Simulation summary

1. ordered Na$_{0.5}$Li$_{0.5}$BC in P$\bar{3}$m1, (1,1) superlattice: PBEsol electron effective mass 0.41 mₑ
2. BaSrMgZnN in Pmmm, 3 + 3 superlattice: PBEsol formation energy -0.31 eV/atom
3. Cu₄TiGeS₆ in Cm, No. 8: PET-MAD-S 1.6 (machine-learned potential) bulk modulus B$_0$ 79 GPa
4. LaAuO$_2$ in P6$_3$/mmc: r²SCAN electron effective mass 0.49 mₑ
5. Be$_4$IrAl in F$\bar{4}$3m: LDA onset of the high-absorption region (α ≥ 10/μm) 1.517 eV, reflectivity R(λ = 589 nm) 45.34 %, refractive index at a wavelength of 589 nm 4.746, optical constant k at λ = 589 nm 1.310, refractive index at a wavelength of 193 nm 2.500, optical constant k at λ = 193 nm 2.740
6. full-Heusler Fe2TiGe in Fm-3m: HSE06 average volume per atom 11.7 A^3/atom
7. Cs2MnCdBr6 in P-6m2, 2 + 2 superlattice: PBEsol+DMFT (remark: not the ground state) largest lasting magnetic moment of any d shell in the paramagnetic regime 4.869 μ_B, highest instantaneous on-site magnetic moment of the d electrons 4.882 μ_B
8. Al2SeSBrCl in Pm, 1 + 1 superlattice: HSE06+D3 onset of the high-absorption region (α ≥ 10/μm) 5.424 eV, reflectivity R(λ = 589 nm) 11.21 %, refractive index at a wavelength of 589 nm 2.007, optical constant k at λ = 589 nm 0.000, refractive index at a wavelength of 193 nm 2.960, optical constant k at λ = 193 nm 0.799
9. BaCaO4 in Cmme, 2 + 2 superlattice: MACE-MPA-0 (machine-learned potential) formation energy -1.98 eV/atom
10. ZrTiSi in Pma2, (2,2) superlattice: PBEsol formation energy -0.66 eV/atom
11. ordered PdTe$_{0.5}$Se$_{0.5}$S in P2$_1$, (2,2) superlattice: PBEsol formation energy -0.28 eV/atom
12. Ti$_5$V in P$\bar{6}$2m: TM average DOS within approximately ±0.4 eV of the Fermi level 1.440 states/eV per atom
13. IrPb2 in Fm-3m: PET-OMAD-S (machine-learned potential) G$_H$ 19.89 GPa, E$_{Hill}$ 55.73 GPa, elastic stiffness coefficient c$_{11}$ 139.3 GPa, elastic stiffness coefficient c$_{12}$ 70.66 GPa, elastic stiffness coefficient c$_{44}$ 13.59 GPa, highest Γ-point phonon frequency of the simulation cell 104.1 cm-1
14. PdAg$_2$Au$_2$ in Pmmn, (2,2) superlattice: optB86b-vdW (remark: doubtful) average DOS within approximately ±0.4 eV of the Fermi level 0.309 states/eV per atom
15. Ti$_4$In in Immm: r²SCAN lattice parameter a 3.069 Å, b-axis lattice constant 3.935 Å, lattice constant c 14.99 Å, density ρ 5.621 g cm⁻³, mean NN distance 2.843 Å, mean separation ⟨d⟩ between titanium and its 12 closest neighbors 2.941 Å
16. Sc$_3$Ru$_2$Fe in Cmmm: r²SCAN formation energy -0.40 eV/atom